Calculated properties

C18H8N4Te2 in C2/m, +2% biaxial strain in the (001) plane; r²SCAN; electronic density of states near the Fermi level (within about 0.4 eV) 0.127 states/eV per atom
Al₄FeLa in Pmma; PBEsol; electronic density of states near the Fermi level (within about 0.4 eV) 0.598 states/eV per atom
BiTh in R3̄m; WC; electronic density of states near the Fermi level (within about 0.4 eV) 1.127 states/eV per atom
CrWS₆ in P4/nmm; LAK; electronic density of states near the Fermi level (within about 0.4 eV) 0.528 states/eV per atom; spin polarization around the Fermi energy 60.81 %; largest local magnetic moment (spin contribution) 1.579 μB
AlPdZrLi in P4/nmm; r²SCAN; electronic density of states near the Fermi level (within about 0.4 eV) 0.349 states/eV per atom; energy relative to the F4̄3m ordering 189.1 meV/atom
MnLiAsO in Pmma; LDA; electronic density of states near the Fermi level (within about 0.4 eV) 0.200 states/eV per atom; largest local magnetic moment (spin contribution) 2.736 μB
Cu₄AgNi₅Sb₂ in Cm; PBEsol; electronic density of states near the Fermi level (within about 0.4 eV) 0.539 states/eV per atom
SiPd₂ in I4/mmm; r²SCAN; electronic density of states near the Fermi level (within about 0.4 eV) 0.320 states/eV per atom